Simulation summary

With SG4, we obtain for TlNa₂Bi intermetallic [Pmmn] a volume of 28 Å³/atom.
With DFT-PBEsol, we obtain for Al₄W₅ intermetallic [I4/mmm] a volume of 15 Å³/atom.
Calculations on Ti₄Ag₃AuGa₈ intermetallic [I4/mmm] with MACE-MPA-0 (machine-learned potential) yield a lowest optical phonon at the zone centre (negative if imaginary) of 69.94 cm⁻¹.
Calculations on Sr2GaNbO6 [I4/m] with DFT-PBEsol (remark: doubtful: two programs disagree under PBEsol) yield a hole mass (harmonic mean over directions) of 1.531 m_e.
With DFT-r2SCAN, we obtain for Cd₂LaInSi (cadmium lanthanum indium silicide) [I4mm] (remark: doubtful) a lattice constant c of 11.85 Å.
Calculations on Pb3FeNb2O9 [P-3m1] with r2SCAN+rVV10 yield a density of states within about 0.4 eV of the Fermi level of 0.169 states/eV per atom, a spin polarisation near the Fermi level of -84.76 % and a largest spin moment on one atom of 3.767 μB.
Calculations on MoPt₂ intermetallic [Immm] (at 4 GPa) with HSE12s yield a computed band gap of 0.0 eV.
With MACE-MPA-0 (machine-learned potential), we obtain for Ti₄InPbN₂ (titanium indium lead nitride) [P6̄m2] a volume of 15 Å³/atom.